Computed values

Compound	Symmetry	System	Theory	Result
Sr$_{4}$AsTe$_{2}$Br	I4/mmm, no. 139	-	DFT-HSE06	computed band gap 1.93 eV
Ti$_{3}$P$_{4}$ (titanium(IV) phosphide)	R$\bar{3}$m, no. 166	-	DFT-r2SCAN	energy of formation -1.02 eV per atom
YTeCl	Pnma, no. 62	-	r2SCAN+rVV10	volume 31.5 Å³ per atom
Cs2Mo6Se3S3	P-3	-	r2SCAN+rVV10	mean surface energy of the equilibrium shape 0.39 J/m²; share of the equilibrium shape on its main form of face 81 %; flatness of the equilibrium shape 1; elongation of the equilibrium shape 3.74; sphericity of the equilibrium shape 0.77; formation energy of a 5 nm particle -0.819 eV per atom
Cs$_{2}$Ga$_{2}$O(BO$_{3}$)$_{2}$	P2$_{1}$/c, no. 14	-	DFT-HSE06	computed band gap 5.74 eV
Ta$_{2}$W$_{2}$Co$_{2}$PbSn	Pmm2, no. 25	-	DFT-r2SCAN	density 13.85 g/cm³; energy above competing phases 340 meV/atom; cohesive energy 5.73 eV/atom; states at Fermi level 0.40 per eV per atom
PaAl3	Pm-3m	(111) surface	DFT-r2SCAN	work function 3.72 eV
Mn$_{2}$Co$_{3}$Ga	Cmmm, no. 65	-	DFT-r2SCAN	net moment 0.00 μB per atom